m-HfO2, Li_i-In_Hf pair, charge +1, spin 1/2, about C1 symmetry, nucleus: Hf with 7 O at 2.07 to 2.19 Å, 2.16 Å from the atom with the most spin
functional: DD-PBE0 on HSE06 geometries
remark: the isotropic part lacks core polarization
isotropic hyperfine coupling constant of ¹⁷⁷Hf: -20.0 MHz
¹⁷⁷Hf anisotropic hyperfine parameter b (A∥ = a + 2b): -0.73 MHz